DFT results

Within HSE06, a Si dangling bond (backed by three O) near the interface of SiO2 on Si(001) under 1.5% biaxial tension (3.6 Å into the amorphous SiO2 from interface 2) (remark: one site in one model; this method missed its lab check) is found to have an isotropic Si-29 hyperfine coupling of the atom with the most spin (charge state 0) of -1182.9 MHz.